First-principles data

Compound	System	Method	Remark	Length of the new O-Al bond in the product [Å]
non-crystalline Al2O3 with 7.2 surface OH groups per square nanometer	reaction C5H7O2* + H2O → Hacac + OH* at a full inhibitor layer of acetylacetone (enol) (bound by Hacac + OH* → C5H7O2* + H2O; 3.6 per nm²), 1.11 nm² supercell	r²SCAN+rVV10	one patch of a glass that a learned potential made; the slab has a lower form	1.87